Simulation summary

Formula	Symmetry	Functional	Mean distance d_avg of the 7 nearest atoms from the Nb site [Å]
Ti3Nb2Si4	P2_1/c, monoclinic	r²SCAN	2.749